Calculated properties

4H-SiC (P63mc), N-vacancy pair (N_{C}–Vac_{Si}), 4H polytype, charge 0, spin 3/2, on the hexagonal site of C and the quasi-cubic site of Si, about Cs symmetry, nucleus: C with 4 Si at 1.88 to 1.90 Å, 2.92 Å from the atom with the most spin, mean of 3 alike
functional: PBEsol on HSE06 geometries
remark: a state with opposed spins is lower; not HSE06's ground state
¹³C Fermi contact term a: 6.08 MHz
b(¹³C) (where A∥ = a + 2b): 1.86 MHz
local spin population from Voronoi analysis: 0.053 electrons

isolated W atom on Ru(0001) precovered with 1/4 monolayer of S
functional: r2SCAN+rVV10
remark: the added element's arrangement is assumed
shortest distance to an Ru atom at the most stable adsorption site: 2.28 Å
elevation above the unadsorbed surface's outermost atom at the energetically lowest site: 0.11 Å
q_Bader at the most stable adsorption site: 0.97 e
abs(μ_spin) on the adatom (Hirshfeld, lowest site): 0.00 Bohr magnetons

half-Heusler MgNiBi, relaxed using the r2SCAN functional
functional: LAK
specific Sharvin conductance, (001) plane: 0.666 ×10¹⁵ S/m²
specific Sharvin conductance, (110) plane: 0.654 ×10¹⁵ S/m²
specific Sharvin conductance, (111) plane: 0.684 ×10¹⁵ S/m²

polar orthorhombic (Pca21) HfO2 with In on 6.25% of the cation sites and Nb on 6.25% of the cation sites, stress-free, one quasi-random Hf28In2Nb2O64 cell
functional: LDA
remark: not checked against measurements
lattice parameter a: 5.184 Å
cell length b: 4.974 Å
lattice constant c: 5.000 Å

amorphous AlOF (a-AlOF), reaction Al(CH3)* + 2 F* → Al vacancy + AlF2(CH3)(g) at a top Al atom (originally bonded to 4 F and 2 O), rebuilt surface, 1.39 nm² simulation cell
functional: rev-vdW-DF2//r2SCAN+rVV10
remark: not checked against measurements; one site of one small amorphous model
desorption energy (E_des) of the etch product: 4.24 eV

cubic Si (Fd-3m), under negative hydrostatic pressure
functional: r2SCAN
elastic modulus under equal triaxial loading (3B = 3 × bulk modulus): 293 GPa

amorphous InGaZnO4 (cooled at 270 K/ps), Zn atom (bonded to 5 O; 2.51 Å from the defect) at interstitial H (charge +1; as a hydroxyl; nearest metals Zn at 2.5 Å, Zn at 2.5 Å, In at 2.7 Å, Ga at 3.0 Å and Ga at 3.0 Å)
functional: HSE06 on r2SCAN geometries
remark: such values missed their lab check; a learned potential made the glass; the sign means little, as η is near 1
⁶⁷Zn quadrupole coupling constant (C_Q): 8.6 MHz

boron-doped germanium (Fd-3m) with a substitutional dopant concentration of 8.1×10²⁰ cm⁻³ (1.85 at.%), neutral dopants on a regular lattice, r2SCAN cell of the dopant-free crystal, SOC off, L valley used for the CBM
functional: HSE06 on r2SCAN geometries
remark: this method missed its lab check
increase in the optical gap ΔE_g,opt: 0.610 eV
m*_opt (holes): 0.296 m₀
ω_p (unscreened): 1.94 eV

amorphous indium zinc oxide with an atomic In:Zn ratio of 1:2, O atom (bonded to 1 In and 3 Zn; 2.49 Å from the defect) at an O vacancy holding one H (charge -1; as H on metal; the missing O was bonded to 1 In and 3 Zn; nearest metals In at 1.9 Å, Zn at 1.9 Å, Zn at 2.3 Å, Zn at 2.4 Å and Zn at 3.6 Å)
functional: r2SCAN
remark: such values missed their lab check; a learned potential made the glass; it may ionize in a larger cell; metals trap two of the electrons, and in HSE06 such forms are almost never as stable as charge +1
¹⁷O QCC (C_Q): -0.76 MHz
asymmetry parameter η of the electric field gradient tensor: 0.87

NH2* + O* → NH* + OH* on NiSi(111) (Ni/Si termination)
functional: rev-vdW-DF2
remark: not checked against measurements
reaction energy with each species adsorbed separately: 0.30 eV

gas-phase reaction MoH2Cp2 + C6H5OH → MoH(OC6H5)Cp2 + H2, second reactant: a molecular model of a phenolic hydroxyl; surface modeled: an oxidised carbon mask, or a resist
functional: PW6B95-D3(BJ)//ωB97X-D3(BJ)
remark: not checked against measurements
heat of reaction ΔH at 298 K: 0.2 kJ mol⁻¹

uncharged aqueous species [Ca(HPO4)(H2O)7], dodecahedral, singlet, ligand bound by 1 phosphoryl O, protonated at phosphoryl O; ligand, in any protonation state: phosphate
functional: ωB97M-V/SMD//B3LYP-D4 with no outer waters
ε_HOMO: -9.620 eV
ε_LUMO (orbital may be diffuse): 0.464 eV
ΔE_solv (continuum model): -297.4 kJ mol⁻¹
μ: 25.33 D

low quartz (SiO2), C-vacancy pair (C_{Si}–Vac_{O}), charge +2, atom: C with 3 O at 1.27 to 1.29 Å, part of the defect
functional: HSE06 ΔSCF on r2SCAN geometries
remark: such values missed their lab check; an unsure alignment
ΔE_B(C 1s) relative to C_Si (q = 0): 1.98 eV

IrH(PF3)2* → IrH(PF3)* + PF3* on Si-terminated IrSi(011) (b < a < c)
functional: r2SCAN+rVV10//rev-vdW-DF2
remark: the same calculation in rev-vdW-DF2 missed its lab check
activation energy (E_a) relative to the adsorbed reactant state: 1.74 eV

free-standing (111) slab of polar orthorhombic (Pca21) HfO2 with 2 cation layers, c-axis polarization, 4 H2O added to each side of the slab, in-plane cell area 45 Å²
functional: r2SCAN+rVV10
remark: not checked against measurements
relative polar displacement (film center/bulk, along P_bulk): 69 %
absolute in-plane polar displacement of the cations with respect to the anions at mid-film: 0.211 Å
mid-slab polar offset of cations from anions in the direction of the positive surface: 0.048 Å

a-In–Ga–Zn–O with cation ratio In:Ga:Zn = 4:1:1, O atom (bonded to 3 In and 1 Ga; 2.49 Å from the defect) at interstitial H (charge -1; as H on metal; nearest metals Zn at 1.6 Å, In at 1.8 Å, In at 3.0 Å, Ga at 3.2 Å and In at 3.2 Å)
functional: r2SCAN
remark: such values missed their lab check; a learned potential made the glass; usually not the lowest form at this charge
¹⁷O QCC (C_Q): 2.43 MHz
asymmetry parameter η of the electric field gradient tensor: 0.66

α-Al2O3 (0001) (hydroxylated, bridging OH: 15.3 nm⁻²), N atom (bonded to 2 C and Zr; accepting an H bond from O; one of 3 alike) of intact adsorbed Zr(NMe2)4, areal coverage of 0.73 per square nanometer
functional: r2SCAN+rVV10
nitrogen–carbon bond length: 1.45 Å
nitrogen–zirconium bond length: 2.11 Å
H···acceptor distance of the hydrogen bond accepted from O: 1.79 Å
height h above the top non-H atom of the adsorbate-free slab: 2.6 Å

β-Si3N4 (P63/m), Al-H pair (Al_{Si}–H_{i}), charge -1, spin 1/2, about Cs symmetry, nucleus: Si with 4 N at 1.73 to 1.74 Å, 2.71 Å from the atom with the most spin
functional: DD-PBE0 on HSE06 geometries
remark: this charge is never the stable one; the isotropic part lacks core polarization
isotropic part of the ²⁹Si hyperfine tensor: -1.82 MHz
²⁹Si dipolar hyperfine coupling T (A∥ = a_iso + 2T): -0.46 MHz

gas-phase dissociative ionization e⁻ + GeH3(NMe2) → GeH3⁺ + NMe2 + 2 e⁻
functional: CCSD(T)//ωB97X-D3(BJ)
remark: not checked against measurements
thermochemical threshold E_th(0 K): 11.06 eV

aqueous cleavage of the Si-Si bond of Si(OSiH3)(SiH3)2-SiH3 (a cluster model of silicon under its native oxide) by F⁻, 3 additional explicit H₂O, etchant at 1 mol L⁻¹, associative reaction path
functional: LC-ωPBE-D3(BJ)/SMD//B3LYP-D4
remark: this method missed its lab check; no saddle was found, so a constrained structure stands in for it
ΔG‡ of TS2 (Si–Si scission, 25 °C) measured from the separated reactants: 91.4 kJ mol⁻¹

Si28B6P4O75 glass (a borophosphosilicate with Si, B and P in the atomic proportions 14:3:2), one NH3 molecule, at rest in the lowest-energy site of one cell, centered 2.27 Å from the nearest atom of the pristine glass, shortest contact N–B 1.67 Å
functional: r2SCAN+rVV10
remark: the glass is a bond-switching model
guest harm. vib. freq. (highest, glass fixed): 3510 1/cm
rigid-host harmonic frequency ω of guest mode 2 (in descending order of frequency): 3470 1/cm
harmonic vibrational frequency of the guest's 3rd highest mode with the glass atoms frozen: 3390 1/cm
harmonic vibrational frequency of the guest's 4th highest mode with the glass atoms frozen: 1640 1/cm
harmonic vibrational frequency of the guest's 5th highest mode with the glass atoms frozen: 1620 1/cm
harmonic vibrational frequency of the guest's 6th highest mode with the glass atoms frozen: 1350 1/cm

a-In–Ga–Zn–O with cation ratio In:Ga:Zn = 5:1:6, Ga atom (neighbours O at 1.81, 1.84 and 1.85 Å; nearest metal In at 2.83 Å; 1.6 Å from the defect) at an O vacancy (charge +1; the missing O was bonded to 2 In and 1 Ga; nearest metals Ga at 1.6 Å, In at 2.0 Å, Zn at 3.2 Å, Zn at 3.3 Å and In at 3.3 Å)
functional: HSE06 on r2SCAN geometries
remark: not checked against measurements; a learned potential made the glass; this method's Ga and In couplings were 30 to 70% too small in two measured radicals; the isotropic part lacks core polarization; this form is never the stable one in HSE06
isotropic component of the ⁶⁹Ga hyperfine coupling tensor: 678 MHz
smallest-magnitude ⁶⁹Ga A-tensor principal value: 616 MHz
⁶⁹Ga hyperfine tensor eigenvalue of second-largest magnitude: 620 MHz
⁶⁹Ga HFC tensor principal value of greatest magnitude: 797 MHz

CH3CCH2 adsorbate on NiSi2(111), Si-terminated
functional: RPBE//rev-vdW-DF2
remark: the same calculation in rev-vdW-DF2 missed its lab check
formation energy (reference species: CH4(g), H2(g)): 3.20 eV

the third transition state in the aqueous cleavage of the Si-N bond of Si(NHSiH3)2F-NHSiH3 (a cluster model of silicon nitride) by H2PO4⁻, 3 further explicit waters, etchant at 1 mol/L, associative path; at this point: Si-N breaks
functional: ωB97M-V/SMD//B3LYP-D4
Wiberg bond order (WBO) of the silicon–nitrogen bond to the leaving group: 0.10
IAO atomic charge at the Si centre: 1.86 e
IAO partial charge of the leaving nitrogen atom: -1.01 e